Computed values

CrIrTe (Cmcm), at 4 GPa; rVV10; mean atomic volume: 19.5 Å³/atom
Mg3CrO6 (R3); MACE-MPA-0 (machine-learned potential); mean atomic volume: 10.4 Å³/atom